First-principles data

Compound	Symmetry	Theory	Remark	Mixing enthalpy with respect to Pmmm Mg2La4HgSn and Pmmm Ag2La4HgSn [meV/atom]
AgHgLa4MgSn	No. 47	HISS	doubtful: the cell and its end members may not have kept one structure	14.29